DFT results

* rocksaline MgMoN2, +2% uniaxial strain along [0001], other dimensions held: DFT-r2SCAN mean distance to the nearest neighbour 2.139 Å, shortest distance from Mg to its first shell of neighbours 2.173 Å, longest distance from Mg to its first shell of neighbours 2.173 Å
* CdZn3Se2STe [Cm, No. 8]: DFT-PBEsol (remark: without LO-TO splitting) top optical phonon 271 cm-1